Simulation summary

## chalcopyrite zinc tin antimonide, (1 1 0) surface plane, 4.4 Å thick film
r2SCAN results
surface energy γ: 0.46 J/m^2

## LaIr2Si2 (I4/mmm), (100) surface, 4.1 Å film
PBEsol results
remark: doubtful: it includes the strain energy of another functional's geometry
surface energy γ: 2.00 J/m^2